First-principles data

crystal, case, functional, remark, segregation energy from a substitutional site in bulk Mo (negative if bound) [eV]
Ru at the Σ17 (530)[001] symmetric tilt grain boundary in bcc Mo, "substituting for Mo 1.9 Å from the boundary plane, one solute atom per 0.87 nm²", r2SCAN, this method missed its lab check, -0.51